Calculated properties

Q: What does DFT (r2SCAN) give for Au2TiSn (P4/mmm)?
A: The number of electrons in occupied 5p states per Sn atom is 3.0 and the tin 5p band centre (filled states only, Fermi level at zero) is -3.76 eV.

Q: What does r²SCAN+U+rVV10 give for Na2CuPdBr6 (P21/c)?
A: The number of electrons in occupied 3d states per Cu atom is 9.7, the DOS-weighted average of E − E_VBM over occupied Cu 3d states is -2.46 eV, the number of electrons in occupied 4d states per Pd atom is 8.7, the DOS-weighted average of E − E_VBM over occupied Pd 4d states is -3.07 eV, the number of electrons in occupied 4p states per Br atom is 5.5 and the DOS-weighted average of E − E_VBM over occupied Br 4p states is -2.67 eV.

Task: estimate the DFT (r2SCAN) result for Mn2Si (Immm).
Answer: number of electrons in occupied 3d states per Mn atom 5.8, manganese 3d band centre (filled states only, Fermi level at zero) -2.97 eV, number of electrons in occupied 3p states per Si atom 3.2 and silicon 3p band centre (filled states only, Fermi level at zero) -4.45 eV

Q: What does DFT (r2SCAN) give for Hf3Zr3MnSb2 (P-62m)?
A: The number of electrons in occupied 5d states per Hf atom is 3.1, the hafnium 5d band centre (filled states only, Fermi level at zero) is -1.78 eV, the number of electrons in occupied 4d states per Zr atom is 3.2, the zirconium 4d band centre (filled states only, Fermi level at zero) is -1.79 eV, the number of electrons in occupied 3d states per Mn atom is 5.7 and the manganese 3d band centre (filled states only, Fermi level at zero) is -2.48 eV.